[HSE06 hybrid DFT] ZrHf2O6 (space group P4_2/mnm): calculated energy band gap = 5.52 eV
[r2SCAN meta-GGA] Mo8Ba8O23 (space group P4/mmm) (remark: the magnetic order is undecided): max. atomic moment = 0.91 Bohr magnetons, spontaneous magnetization = 0.00 T, magnitude of the spin polarisation of the Fermi-level density of states = 0.00 %
[derived from r²SCAN and from diffusion Monte Carlo on cohesion (with LDA's fixed nodes)] Be3LiBO5 (space group P2_1): DMC cohesive energy density = 0.864 eV/Å³
[r2SCAN meta-GGA] Ti5BAs3 (space group P6_3/mcm): volume = 14.2 Å^3/atom
[r2SCAN meta-GGA] Ba2WS5 (space group I4mm): volume = 27.7 Å^3/atom
[r²SCAN+U+rVV10] Fe2O2(OH)2·H2O (space group P2_1): volume = 7.7 Å^3/atom
[r2SCAN meta-GGA] Ir2Os3V9B22 (space group P-6m2), non-spin-polarized: D_calc = 8.81 g/cm³, cohesive energy = 6.63 eV atom⁻¹, D(E_F) = 0.38 per eV per atom
[r²SCAN+rVV10] Sn3O5Te (space group Pmn2_1): volume = 15.2 Å^3/atom
[r2SCAN meta-GGA] CoSiO4 (space group I-4): D_calc = 2.44 g/cm³, energy relative to competing phases = 282 meV per atom, cohesive energy = 5.25 eV atom⁻¹
[r2SCAN meta-GGA] HfLa2O5 (space group Pnma), (110) slab: E_surf = 0.96 J/m^2
[r2SCAN meta-GGA] Co12Ti2P7 (space group P-6): bulk elastic modulus = 232 GPa
[r2SCAN meta-GGA] NiFe4Ac4Ge7 (space group Cm): D_calc = 8.25 g/cm³, energy relative to competing phases = 71 meV per atom, cohesive energy = 4.54 eV atom⁻¹, D(E_F) = 0.43 per eV per atom
[r2SCAN meta-GGA] ordered Ga0.5Al0.5O (space group R-3m): ΔE_f = -2.41 eV atom⁻¹
[r²SCAN+rVV10] Ta3Bi5 (space group Cccm): net magnetic moment μ = 0.00 Bohr magnetons per atom
[r²SCAN+rVV10] AsF5 (space group I4/m), (110) slab: E_surf = 0.12 J/m^2
[r2SCAN meta-GGA] MnGa3As4 (space group P-43m): volume = 22.9 Å^3/atom